Calculated properties

| Crystal | System | Method | Remark | Harmonic wavenumber [cm-1] |
|---|---|---|---|---|
| α-cristobalite SiO2(101) with 4.9 single silanols per nm² | gain peak (mostly the O-H stretch of OH bonded to Si) in the infrared difference spectrum (after less before, reacting groups only, field normal to the surface, 20 cm-1 line width) of the step O-H* + SiMe3(OMe) → O-SiMe2(OMe)* + CH4, 1.6 nm² cell | r2SCAN+rVV10 | such values missed their lab check in r2SCAN+rVV10; the product may have lower forms | 3794 |